* Rb2PtS2 [Immm], at 300 K: r2SCAN+rVV10 lattice thermal conductivity 4.0 W/(m K), isotopically pure lattice thermal conductivity 4.1 W/(m K), lattice thermal conductivity in 100 nm grains 2.9 W/(m K), lattice thermal diffusivity 2.7 mm²/s, isochoric heat capacity 1.51 MJ/(m³ K), heat capacity weighted anharmonic linewidth percent of frequency 1.9
* BaDy2MnO5 [Pnma], at 300 K: r2SCAN+U lattice thermal conductivity 3.3 W/(m K), isotopically pure lattice thermal conductivity 3.3 W/(m K), lattice thermal conductivity in 100 nm grains 2.4 W/(m K), lattice thermal diffusivity 1.3 mm²/s, isochoric heat capacity 2.48 MJ/(m³ K), heat capacity weighted anharmonic linewidth percent of frequency 2.9